Simulation summary

clean (0001)-oriented α-Al2O3 slab, ligand transfer O* + SF4 → O-SF3* + F*, which hands F to a top Al atom (originally bonded to 3 O), 1.37 nm² slab cell; r2SCAN+rVV10 (remark: other bonds change too); length of the F–Al bond formed in the reaction, in the product geometry: 1.67 Å; length of the S–O bond formed in the reaction, in the product geometry: 1.98 Å